DFT results

T-phase (P42/nmc) Hf0.5Zr0.5O2 (101) film with 6 layers of metal ions and vacuum on both sides, (hkl) relative to a 3.6 Å × 3.6 Å × 5.2 Å cell, planes alternately Hf and Zr, adsorbate-free, 2 Dy on Hf sites with 1 V_O per 45 Å² cell, dopants in the first cation layer by PBEsol on r2SCAN+rVV10 geometries (remark: not checked against measurements; the doped film is only metastable) → solution energy per Dy, taking up bixbyite Dy2O3 and giving off monoclinic HfO2 -0.779 eV per Dy, ΔE_vac(doped) − ΔE_vac(undoped) with ΔE_vac taken as dopant-side face minus far face -0.14 eV